DFT results

r²SCAN+D4 predicts that AlGa<sub>3</sub>NSbAs<sub>2</sub> (space group Pm) has a ΔE<sub>f</sub> of -0.29 eV/atom.

PET-OMAD-S (machine-learned potential) predicts that ordered CuAl<sub>0.5</sub>Ga<sub>0.5</sub>SeTe (space group C2) has a ΔE<sub>f</sub> of -0.37 eV/atom.

PET-MAD-S 1.6 (machine-learned potential) predicts that InPdMg<sub>5</sub> (space group P4/mmm) has a ΔE<sub>f</sub> of -0.29 eV/atom.

LDA predicts that TaLaSi<sub>3</sub> (space group P6<sub>3</sub>/mmc) has a ΔE<sub>f</sub> of -0.66 eV/atom.

vdW-DF-cx predicts that ZrSb2 (space group P4/nmm) has a ΔE<sub>f</sub> of -0.55 eV/atom.

r2SCAN gives CuInOS (space group R-3m) a ΔE<sub>f</sub> of -0.92 eV/atom.

r2SCAN gives PtFe<sub>3</sub>N (space group Pm-3m) a ΔE<sub>f</sub> of -0.22 eV/atom.

PET-MAD-S 1.6+D3(BJ) (machine-learned potential) gives Al5As3Sb2 (space group R3m) a ΔE<sub>f</sub> of -0.41 eV/atom.

r2SCAN gives V5Ir (space group Cmmm) a ΔE<sub>f</sub> of -0.36 eV/atom.

rMS-RPBEl gives PtZrY (space group P4/nmm) a ΔE<sub>f</sub> of -0.87 eV/atom.

rMS-RPBEl predicts that ordered Mg<sub>0.75</sub>Zn<sub>0.25</sub>O (space group P3m1) has a ΔE<sub>f</sub> of -2.19 eV/atom.

SCAN gives CaY3 (space group P4/mmm) a ΔE<sub>f</sub> of 0.08 eV/atom.

SevenNet-0 (machine-learned potential) gives Al<sub>2</sub>Ga<sub>2</sub>B<sub>3</sub>P<sub>7</sub> (space group Imm2) a ΔE<sub>f</sub> of -0.30 eV/atom.

HSE06 gives LaNi4Si (space group Cmmm) a ΔE<sub>f</sub> of -0.52 eV/atom.

LDA predicts that ordered Mg<sub>0.5</sub>Zn<sub>0.5</sub>S (space group P-4m2) has a ΔE<sub>f</sub> of -1.20 eV/atom.

optB86b-vdW predicts that PtWS<sub>3</sub>Se (space group Cm) (remark: doubtful: it includes the strain energy of another functional's geometry) has a ΔE<sub>f</sub> of -0.38 eV/atom.

HSE06 predicts that Hf<sub>4</sub>N (space group Pm-3m) (remark: doubtful: it includes the strain energy of another functional's geometry) has a ΔE<sub>f</sub> of -0.70 eV/atom.

N12 predicts that ordered InP<sub>0.5</sub>Sb<sub>0.5</sub> (space group R3m) has a ΔE<sub>f</sub> of -0.05 eV/atom.

MACE-MPA-0 (machine-learned potential) gives ZnGaLa (space group C2/m) a ΔE<sub>f</sub> of -0.55 eV/atom.

PBEsol gives Rb2MgSiTe4 (space group I-42m) a ΔE<sub>f</sub> of -0.71 eV/atom.

PET-OMat-S (machine-learned potential) predicts that Ti4Rh3Au5 (space group C2/m) has a ΔE<sub>f</sub> of -0.44 eV/atom.

WC gives TaLaCaSrO<sub>6</sub> (space group Cm) (remark: doubtful: it includes the strain energy of another functional's geometry) a ΔE<sub>f</sub> of -3.13 eV/atom.

PET-MAD-S 1.6 (machine-learned potential) predicts that AgSrBa (space group I4mm) has a ΔE<sub>f</sub> of -0.18 eV/atom.

PBEsol predicts that ordered Zr<sub>2</sub>Sn<sub>0.75</sub>Ge<sub>0.25</sub> (space group I4mm) has a ΔE<sub>f</sub> of -0.57 eV/atom.

HSE06 gives Y<sub>6</sub>SbO<sub>12</sub> (space group R-3) a ΔE<sub>f</sub> of -3.20 eV/atom.

AM05 predicts that Pt<sub>3</sub>Ta<sub>2</sub> (space group I4/mmm) has a ΔE<sub>f</sub> of -0.59 eV/atom.

PBEsol gives ZnLiCsSe<sub>2</sub> (space group I-4m2) a ΔE<sub>f</sub> of -1.09 eV/atom.

r2SCAN predicts that InMoTaC (space group P-6m2) has a ΔE<sub>f</sub> of -0.27 eV/atom.

revTPSS gives BiNa<sub>2</sub>KBr<sub>6</sub> (space group R3) (remark: doubtful: it includes the strain energy of another functional's geometry) a ΔE<sub>f</sub> of -1.40 eV/atom.

PBEsol predicts that YLaAg (space group Cmcm) has a ΔE<sub>f</sub> of -0.18 eV/atom.

PBEsol gives Al<sub>3</sub>PAsSb (space group P3m1) a ΔE<sub>f</sub> of -0.32 eV/atom.

RPA@r²SCAN gives MoMgN<sub>2</sub> (space group P6<sub>3</sub>/mmc) a ΔE<sub>f</sub> of -0.96 eV/atom.